Simulation summary

formula, space group, theory, bulk modulus [GPa]
tetragonal CdHfN2, "I41/amd, tetragonal", PET-OMat-S (machine-learned potential), 171
tetragonal Ba3LaO4, "I4/mmm, tetragonal", PBEsol, 89
tetragonal LaPtGe2Si, "I4mm, tetragonal", SevenNet-l3i5 (machine-learned potential), 99
cubic ScRhNiCu, "F-43m, cubic", PET-OMat-S (machine-learned potential), 139
trigonal CaAg2S2, "P-3m1, trigonal", PBEsol, 71
rhombohedral YSnN2, "R-3m, rhombohedral", PBEsol, 139
BeCuF4, P21/c, PBEsol, 80
rhombohedral BaPdInAl, "R3m, rhombohedral", HSE06, 48
monoclinic Cr2Ta2C3, "C2/m, monoclinic", HISS, 284
Cs2AcLaSe4, P2/m, PET-MAD-S 1.6 (machine-learned potential), 32
Ti3Mo2Cu, P4/mmm, PBEsol, 164
orthorhombic YScN2, "Cmmm, orthorhombic", PET-OMAD-S (machine-learned potential), 172
trigonal Mg2Sn4Se5Te, "P3m1, trigonal", MACE-MPA-0 (machine-learned potential), 46
Ti2MoC2Si, P-6m2, PET-MAD-S 1.6 (machine-learned potential), 188
tetragonal Ru2Co3Ag, "P4/mmm, tetragonal", MACE-MPA-0 (machine-learned potential), 172
monoclinic Rb2LiAgThO4, "Cm, monoclinic", HSE12, 48
Si3CSn2, Imm2, PET-OMAD-S (machine-learned potential), 85
monoclinic Sn5SiC6, "Cm, monoclinic", r2SCAN, 125
Ca4TeSBr2, P2/m, HSE06, 31
cubic Sc3MgO, "Pm-3m, cubic", PBEsol, 91
monoclinic Mg3Zn3SiO8, "C2/m, monoclinic", PBEsol, 161
orthorhombic Na2LiZr3Rh3Sn3, "Imm2, orthorhombic", MACE-MPA-0 (machine-learned potential), 114
hexagonal MoB4, "P63/mmc, hexagonal", PBEsol, 292
SrTi2Ir3, P4/mmm, HSE06, 154